gaseous HfF2(OH), name: difluoro(hydroxo)hafnium by B2GP-PLYP-D3(BJ)//ωB97X-D3(BJ) (remark: not checked against measurements) -> VIE 7.75 eV, IE_ad 7.46 eV, vertical electron affinity (VEA) 0.88 eV, EA_adiab 0.95 eV, vertical detachment energy of the anion 1.25 eV
gas-phase reaction B(tBu)Cl2 → BCl2 + tBu by r2SCAN-D4//PBE0-D3(BJ) (remark: not checked against measurements) -> BDE at 298 K 358.6 kJ mol⁻¹
gas-phase ligand exchange RuCp2 + AlCl3 → RuCpCl + AlCpCl2 by transition-state theory with Eckart tunneling on ωB97M-V//ωB97X-D3(BJ) (remark: not checked against measurements; in ωB97M-V at 300 °C it's limited by the products' separation, so only an upper bound) -> log₁₀ of the second-order rate constant (cm³ molecule⁻¹ s⁻¹) in the infinite-pressure limit at 100 °C -40.3, log₁₀ of the second-order rate constant (cm³ molecule⁻¹ s⁻¹) in the infinite-pressure limit at 200 °C -33.0, log₁₀ of the second-order rate constant (cm³ molecule⁻¹ s⁻¹) in the infinite-pressure limit at 300 °C -28.3, log₁₀ of the second-order rate constant (cm³ molecule⁻¹ s⁻¹) in the infinite-pressure limit at 400 °C -24.9
gas-phase reaction Zr(iBu)4 → Zr(iBu)3 + iBu by a collision-limit estimate on ωB97M-V//PBE0-D3(BJ) (remark: not checked against measurements) -> log10 of an upper bound on the high-pressure rate constant in s⁻¹ at 200 °C -13.1, log10 of an upper bound on the high-pressure rate constant in s⁻¹ at 300 °C -7.2, log10 of an upper bound on the high-pressure rate constant in s⁻¹ at 400 °C -3.0
P42/mnm SnO2 with [As_Sn] = 1.1×10²¹ cm⁻³ (4.17% of Sn sites), neutral dopants in a periodic supercell, undoped r2SCAN lattice parameters, without SOC by HSE06 on r2SCAN geometries (remark: not checked against measurements) -> Fermi velocity relative to that of the undoped band, corrected for supercell zone folding 0.98, unfolded-band spectral weight at kF 71 %, As-projected weight of the band at EF 13 %, projection of the pristine host band onto the atom the dopant replaces, at the Fermi surface 2.3 %
β-Si3N4(0001) surface with 6.0 NH2/nm² and 6.0 NH/nm², reaction N-H* + SiMe3(NHSiMe3) → N-SiMe3* + SiMe3(NH2) (first ligand exchange), 1.50 nm² surface cell by transition-state theory on rev-vdW-DF2//r2SCAN+rVV10 (remark: r2SCAN+rVV10 missed its lab check on barriers) -> log10(k/s⁻¹) from the adsorbed state at 100 °C -15.9, log10(k/s⁻¹) from the adsorbed state at 200 °C -10.1, log10(k/s⁻¹) from the adsorbed state at 300 °C -6.4, log10(k/s⁻¹) from the adsorbed state at 400 °C -3.8
wurtzite AlN with Sr on 12.5% of the cation sites and Ti on 12.5% of the cation sites, stress-free, one quasi-random Al36Sr6Ti6N48 cell, single domain by HSE06 (remark: the same calculation in r2SCAN+rVV10 missed its lab check) -> d33 piezoelectric coefficient 6.5 pm/V, d31 piezoelectric coefficient -2.7 pm/V, d15 piezoelectric coefficient -3.5 pm/V, d33,f of a substrate-clamped film along the c axis 4.50 pm/V
an O vacancy near the interface of SiO2 on 4H-SiC(11-20), 4.7 Å into the amorphous SiO2 from interface 2, at a site bonded to 2 Si by HSE06 (remark: one site in one model) -> net spin moment of the cell at charge 0 0.00 μ_B, shortest distance between Si atoms on opposite sides of the vacancy, charge state 0 2.43 Å
tetragonal polymorph of HfO2 (P42/nmc) with 3.12% of its cation sites taken by Y and 3.12% by Nb, relaxed lattice parameters and positions (zero stress), one Hf30YNbO64 SQS, no configurational averaging by LDA (remark: not checked against measurements) -> pseudocubic lattice parameter, shortest axis 5.008 Å, intermediate pseudo-cubic cell parameter 5.014 Å, largest of the three pseudocubic cell lengths 5.106 Å
fragmentation of adsorbed CH2CH into CH2 and CH adspecies on Si-terminated TaSi2(10-12) by r2SCAN+rVV10//rev-vdW-DF2 (remark: the same calculation in rev-vdW-DF2 missed its lab check) -> activation barrier relative to the adsorbed reactant 0.85 eV
gallium arsenide (GaAs) (space group F-43m, no. 216), tensile axis ∥ [100], all other σij = 0 by r²SCAN -> shortest interatomic distance d(Ga–As) at the highest stress for pairs that were neighbours before straining 2.67 Å, largest separation of initially neighbouring gallium and arsenic atoms at the highest stress reached 2.67 Å
a free-standing (011) film of 6 cation layers cut from polar orthorhombic (Pca21) Hf0.5Zr0.5O2, polar axis c, Hf and Zr in alternate planes, 1×2 cell, with 1 × (O²⁻ added on the positive face and O²⁻ taken off on the negative face) per 75 Å² cell by r2SCAN+rVV10 (remark: not checked against measurements) -> mean d(M–O_2c) at the P⁺ surface 2.02 Å, average net atomic charge (Bader) of oxygen with 2 cation neighbors at the polarization's positive face -1.29 e, mean d(M–O_3c) at the P⁺ surface 2.15 Å, average net atomic charge (Bader) of oxygen with 3 cation neighbors at the polarization's positive face -1.31 e
w-aluminum nitride, N-site Ge (Ge(N)), charge +2, spin 3/2, about C3v symmetry, nucleus: N with 4 Al at 1.84 to 1.91 Å, 3.17 Å from the atom with the most spin, mean of 6 alike by PBEsol on HSE06 geometries -> isotropic ¹⁴N hfcc 2.87 MHz, b(¹⁴N) in A∥ = a + 2b 1.28 MHz, quadrupolar coupling constant CQ for nitrogen-14 0.24 MHz, atomic spin population (Voronoi partitioning) 0.072 electrons
amorphous InGaZnO4, O atom (bonded to 3 Ga; 2.57 Å from the defect) at an O vacancy holding two H (charge 0; as two H on metals; the missing O was bonded to 1 In, 1 Ga and 1 Zn; nearest metals Ga at 1.8 Å, Zn at 2.2 Å, In at 2.3 Å, Zn at 2.8 Å and Ga at 3.6 Å) by r²SCAN (remark: not checked against measurements; a learned potential made the glass; includes a lasting rearrangement of the glass; with the core hole its sign may differ) -> ΔEB(O 1s, initial state) with respect to the pristine-film O average 0.46 eV, O 1s BE shift (initial state only, same atom, defective minus pristine) -0.28 eV
reaction 31 Ni(Me-amd)2(g) + 12 SiH4(g) → Ni31Si12(s) + 62 CH3NC(CH3)NCH2(g) + 55 H2(g), Me-amd: N,N'-dimethylacetamidinate by rev-vdW-DF2 (remark: this method missed its lab check, putting depositions too far uphill) -> ΔE_rxn (electronic) 33.90 eV, thermodynamic driving force as ΔG of reaction at 200 °C, each gas at 1 bar -25.89 eV, thermodynamic driving force as ΔG of reaction at 300 °C, each gas at 1 bar -36.16 eV, thermodynamic driving force as ΔG of reaction at 400 °C, each gas at 1 bar -46.55 eV
In2IrLa (space group Cmcm, no. 63), r2SCAN-relaxed structure, a < c < b by LAK + Boltzmann transport with a constant relaxation time (remark: the same calculation in r2SCAN missed its lab check on Hall coefficients for a constant mean free path; the mean Hall coefficient's sign depends on the scattering that is assumed) -> ordinary RH at 295 K (H ∥ a, low-field limit, negative if electron-like) -2.50 ×10⁻¹⁰ m³/C, ordinary Hall effect (OHE) coefficient in a weak b-axis magnetic field at 295 K (negative for electrons) 3.42 ×10⁻¹⁰ m³/C, low-field ordinary RH (295 K, H ∥ c) 0.519 ×10⁻¹⁰ m³/C, ordinary Hall coefficient R0 in the weak-field limit at 295 K, averaged over directions (negative for electron-like carriers) 0.480 ×10⁻¹⁰ m³/C